Calculated properties

G0W0@ωB97X-D3(BJ)//ωB97X-D3(BJ) run on gaseous Ga(CF3)3, name: tris(trifluoromethyl)gallium (remark: not checked against measurements) finished: negative of the energy of occupied level 2 relative to vacuum, counted from the highest, degenerate levels grouped = 15.0 eV, negative of the energy of occupied level 3 relative to vacuum, counted from the highest, degenerate levels grouped = 15.6 eV, negative of the energy of occupied level 4 relative to vacuum, counted from the highest, degenerate levels grouped = 16.2 eV, negative of the energy of occupied level 5 relative to vacuum, counted from the highest, degenerate levels grouped = 17.2 eV, negative of the energy of occupied level 6 relative to vacuum, counted from the highest, degenerate levels grouped = 19.6 eV, negative of the energy of occupied level 7 relative to vacuum, counted from the highest, degenerate levels grouped = 20.4 eV
G0W0@ωB97X-D3(BJ)//ωB97X-D3(BJ) run on gaseous InF3(NCMe), name: (acetonitrile)trifluoroindium (remark: not checked against measurements) finished: negative of the energy of occupied level 2 relative to vacuum, counted from the highest, degenerate levels grouped = 13.2 eV, negative of the energy of occupied level 3 relative to vacuum, counted from the highest, degenerate levels grouped = 13.9 eV, negative of the energy of occupied level 4 relative to vacuum, counted from the highest, degenerate levels grouped = 14.8 eV, negative of the energy of occupied level 5 relative to vacuum, counted from the highest, degenerate levels grouped = 14.8 eV, negative of the energy of occupied level 6 relative to vacuum, counted from the highest, degenerate levels grouped = 17.4 eV, negative of the energy of occupied level 7 relative to vacuum, counted from the highest, degenerate levels grouped = 17.8 eV
G0W0@ωB97X-D3(BJ)//ωB97X-D3(BJ) run on gaseous SbMe2(NiPr2), name: (diisopropylamido)dimethylantimony (remark: not checked against measurements) finished: negative of the energy of occupied level 2 relative to vacuum, counted from the highest, degenerate levels grouped = 8.5 eV, negative of the energy of occupied level 3 relative to vacuum, counted from the highest, degenerate levels grouped = 10.7 eV, negative of the energy of occupied level 4 relative to vacuum, counted from the highest, degenerate levels grouped = 11.7 eV, negative of the energy of occupied level 5 relative to vacuum, counted from the highest, degenerate levels grouped = 12.0 eV, negative of the energy of occupied level 6 relative to vacuum, counted from the highest, degenerate levels grouped = 12.6 eV, negative of the energy of occupied level 7 relative to vacuum, counted from the highest, degenerate levels grouped = 13.6 eV
G0W0@ωB97X-D3(BJ)//ωB97X-D3(BJ) run on gaseous Te(OEt)2, name: diethoxotellurium (remark: not checked against measurements) finished: negative of the energy of occupied level 2 relative to vacuum, counted from the highest, degenerate levels grouped = 10.4 eV, negative of the energy of occupied level 3 relative to vacuum, counted from the highest, degenerate levels grouped = 10.4 eV, negative of the energy of occupied level 4 relative to vacuum, counted from the highest, degenerate levels grouped = 11.6 eV, negative of the energy of occupied level 5 relative to vacuum, counted from the highest, degenerate levels grouped = 13.2 eV, negative of the energy of occupied level 6 relative to vacuum, counted from the highest, degenerate levels grouped = 13.5 eV, negative of the energy of occupied level 7 relative to vacuum, counted from the highest, degenerate levels grouped = 14.3 eV
G0W0@ωB97X-D3(BJ)//ωB97X-D3(BJ) run on gaseous AlCl2(OEt), name: dichloro(ethoxo)aluminium (remark: not checked against measurements) finished: negative of the energy of occupied level 2 relative to vacuum, counted from the highest, degenerate levels grouped = 12.2 eV, negative of the energy of occupied level 3 relative to vacuum, counted from the highest, degenerate levels grouped = 12.7 eV, negative of the energy of occupied level 4 relative to vacuum, counted from the highest, degenerate levels grouped = 13.5 eV, negative of the energy of occupied level 5 relative to vacuum, counted from the highest, degenerate levels grouped = 13.9 eV, negative of the energy of occupied level 6 relative to vacuum, counted from the highest, degenerate levels grouped = 14.0 eV, negative of the energy of occupied level 7 relative to vacuum, counted from the highest, degenerate levels grouped = 14.7 eV
G0W0@ωB97X-D3(BJ)//ωB97X-D3(BJ) run on gaseous ZnMe(nBu), name: butyl(methyl)zinc (remark: not checked against measurements) finished: negative of the energy of occupied level 2 relative to vacuum, counted from the highest, degenerate levels grouped = 11.0 eV, negative of the energy of occupied level 3 relative to vacuum, counted from the highest, degenerate levels grouped = 11.7 eV, negative of the energy of occupied level 4 relative to vacuum, counted from the highest, degenerate levels grouped = 12.1 eV, negative of the energy of occupied level 5 relative to vacuum, counted from the highest, degenerate levels grouped = 12.8 eV, negative of the energy of occupied level 6 relative to vacuum, counted from the highest, degenerate levels grouped = 13.4 eV, negative of the energy of occupied level 7 relative to vacuum, counted from the highest, degenerate levels grouped = 13.9 eV
G0W0@ωB97X-D3(BJ)//ωB97X-D3(BJ) run on gaseous SrCl2, name: strontium dichloride (remark: not checked against measurements) finished: negative of the energy of occupied level 2 relative to vacuum, counted from the highest, degenerate levels grouped = 10.9 eV, negative of the energy of occupied level 3 relative to vacuum, counted from the highest, degenerate levels grouped = 11.7 eV, negative of the energy of occupied level 4 relative to vacuum, counted from the highest, degenerate levels grouped = 22.9 eV
G0W0@ωB97X-D3(BJ)//ωB97X-D3(BJ) run on gaseous GaH(NH2)2, name: diamidohydridogallium (remark: not checked against measurements) finished: negative of the energy of occupied level 2 relative to vacuum, counted from the highest, degenerate levels grouped = 10.2 eV, negative of the energy of occupied level 3 relative to vacuum, counted from the highest, degenerate levels grouped = 11.7 eV, negative of the energy of occupied level 4 relative to vacuum, counted from the highest, degenerate levels grouped = 12.9 eV, negative of the energy of occupied level 5 relative to vacuum, counted from the highest, degenerate levels grouped = 16.0 eV, negative of the energy of occupied level 6 relative to vacuum, counted from the highest, degenerate levels grouped = 16.4 eV, negative of the energy of occupied level 7 relative to vacuum, counted from the highest, degenerate levels grouped = 25.0 eV